Computed values

Calculations on HfNbRh6 (P4/mmm) with TM (remark: doubtful: it includes the strain energy of another functional's geometry) yield a mixing energy relative to NbRh3 and HfRh3 in the Pm-3m structure of -10.46 meV per atom.